[r²SCAN+rVV10] TaON(100)/SrO(100): work of separation = 1.46 J/m², shortest distance across = 2.01 Å, interface dipole = 3.72 eV